Calculated properties

* CaSnO3 (calcium metastannate) (space group Pm-3m), keeping the SrSnO3 lattice: r2SCAN meta-GGA conduction-band effective mass 0.23 m_e
* AlAsGa4PSb3 (space group Cm), [001] axis strained uniaxially by +3%: r2SCAN meta-GGA V/N 26.3 Å3/atom
* AlGaPSb (space group Pmm2), [010], [001] shear strain component = +2.25%: DFT (PBEsol) (remark: doubtful: the gap is so narrow that the bands may be inverted) hole conductivity effective mass (directional harmonic mean) 0.152 m_e
* tin cadmium sulfide (Sn2CdS3) (space group P-3m1): SevenNet-l3i5 (machine-learned potential) bulk modulus 62 GPa
* Ni-In compound NiIn3 (space group P4/mmm): DFT (PBEsol) (remark: doubtful) N(E) within ~0.2 eV of EF 0.499 states/eV per atom
* gold indium chloride (AuInCl4) (space group C2/m), P = 1 GPa: LDA (VWN) conduction-band effective mass 0.38 m_e
* 2-manganese tetraphosphide: DFT (PBE) theoretical min. direct gap 0.637 eV; vs measured: MnP4 (monoclinic 8-layer (8L), C2/c): band gap 0.28 eV (single crystal, thermal gap, twice the resistivity activation energy, resistivity vs temperature)
* Ga4N3Cl3, sheet, +2% uniaxial strain along a shortest lattice vector, other dimensions held: HSE06@PBE (remark: doubtful) electron affinity 3.97 eV
* SrMn2SbBi (space group P3m1): DFT-LDA calculated density 6.957 g cm⁻³, average nearest-neighbor distance ⟨dNN⟩ 2.696 Å, lattice constant a 4.329 Å, cell parameter along the c axis 7.769 Å, ⟨dNN⟩ (Sr site, 6-fold coordination) 3.265 Å
* AlKSTe (space group Pmm2), P = 1.5 GPa: DFT (PBEsol) V/N 30.2 Å3/atom
* C14 Laves phase Fe2Ti, -3% (0001) biaxial strain: LAK (remark: doubtful) net spin moment 1.11 μB per atom
* Br3I3Ru2 (space group Amm2), -1.2% (100) biaxial strain: rev-vdW-DF2 N(E) within ~0.2 eV of EF 0.774 states/eV per atom
* BrI5SiTl2 (space group I4mm): DFT (PBE) (remark: without LO-TO splitting) ω_max(Γ) 312 cm^-1
* Si2GeSn (space group Pmm2), +4.5% shear strain between [100] and [001]: DFT-LDA strain energy per atom 8.188 meV per atom, tangential stress 2.480 GPa
* hafnium zirconium tungsten iodide (HfZr2WI12) (space group R-3m): DFT (PBEsol) V/N 44.1 Å3/atom
* nickel silver silicide (NiAgSi4) (space group P4/mmm), P = 6 GPa: PBE+SOC (remark: doubtful) N(E) within ~0.2 eV of EF 0.380 states/eV per atom